Simulation summary

TiNbSi4 in #12
functional: mBEEF
N(E) within ~0.4 eV of EF: 0.382 states/eV per atom

ZrWN in P4/nmm, P substituting for N, 1 in 8
functional: PBEsol
N(E) within ~0.4 eV of EF: 0.823 states/eV per atom